First-principles data

## monoclinic Au2ZnSiSe2Te2 (#5)
DFT (r2SCAN) results
formation energy: -0.23 eV per atom

## cubic SrP (#225)
WC results
formation energy: -0.78 eV per atom

## UNi2Ge2 (I4/mmm)
rVV10 results
formation energy: -0.39 eV per atom

## tetragonal Ag5Cu2 (#139)
DFT (PBEsol) results
formation energy: 0.04 eV per atom

## CoPt2Ge4 (C2/m)
AM05 results
remark: doubtful: it includes the strain energy of another functional's geometry
formation energy: -0.38 eV per atom

## trigonal CrMo4Ni (#156)
BEEF-vdW results
remark: doubtful: it includes the strain energy of another functional's geometry
formation energy: 0.40 eV per atom

## hexagonal CaPdO3 (#194)
DFT (r2SCAN) results
formation energy: -1.45 eV per atom

## hexagonal hafnium digermanide (#191)
WC results
remark: doubtful: it includes the strain energy of another functional's geometry
formation energy: -0.02 eV per atom

## rhombohedral Zr3Se5Te (#146)
rev-vdW-DF2 results
formation energy: -1.28 eV per atom

## monoclinic Sn2SiSe3S (#8), Cm-ordered, unlike-pair fraction 33%
DFT (PBEsol) results
formation energy: -0.40 eV per atom

## Mo4Al2CN (P-31m)
DFT (r2SCAN) results
formation energy: -0.21 eV per atom

## tetragonal Cs3SeO4F (#140)
SevenNet-0 (machine-learned potential) results
formation energy: -1.72 eV per atom

## hexagonal CsBaAs (#189)
DFT-LDA results
remark: doubtful: it includes the strain energy of another functional's geometry
formation energy: -0.63 eV per atom

## MgPd5AlGa (I4mm)
DFT (r2SCAN) results
formation energy: -0.72 eV per atom

## orthorhombic BiVSe4 (#52)
DFT (PBEsol) results
formation energy: -0.32 eV per atom

## triclinic ScZr2NbC4 (#2)
DFT (PBEsol) results
formation energy: -0.80 eV per atom

## cubic BaSrAgBi (#216)
PET-MAD-S 1.6 (machine-learned potential) results
formation energy: -0.76 eV per atom

## tetragonal TaZn (#129)
hybrid DFT (HSE06) results
remark: doubtful: it includes the strain energy of another functional's geometry
formation energy: 0.19 eV per atom

## orthorhombic BaTiBi2 (#63)
DFT (r2SCAN) results
formation energy: -0.58 eV per atom

## monoclinic Pb3HfTi2O9 (#6)
MACE-MPA-0 (machine-learned potential) results
formation energy: -2.55 eV per atom

## rhombohedral In2SbSe (#166)
RPA@r²SCAN results
remark: doubtful: it includes the strain energy of another functional's geometry
formation energy: -0.27 eV per atom

## monoclinic WAu2Ni2 (#12)
OFR2 results
remark: doubtful: it includes the strain energy of another functional's geometry
formation energy: 0.15 eV per atom

## CdScAlSe2Te2 (C2)
DFT (PBEsol) results
formation energy: -0.73 eV per atom

## tetragonal xenon dichloride (#139)
rVV10 results
formation energy: -0.12 eV per atom